Within r2SCAN+rVV10, the band of the Ge-H stretch of GeH bonded to three Si (one mode per cell) at the reacting site after the step AsH3(g) → AsH2* + H* (at neighbouring atoms of two dimers in one row (bare Ge and bare Ge)) on Si(001)-2×1 surface without adsorbates (2.4 nm² surface cell) (remark: not checked against measurements; the product may have lower forms) is found to have an infrared band strength per cell for out-of-plane polarisation of 15 km/mol. Within rev-vdW-DF2, the band of the bend of CH bonded to two C (mixed with the bend of CH bonded to two C and Cu; the 7th highest in wavenumber of 8 such; one mode per cell) at the reacting site after the step aniline → NHPh* + H* (aniline dissociates at a bond to H) on Cu(111) with no preadsorbed species (0.9 nm² surface cell) (remark: not checked against measurements; the product may have lower forms) is found to have an infrared band strength per cell for out-of-plane polarisation of 0.3 km/mol.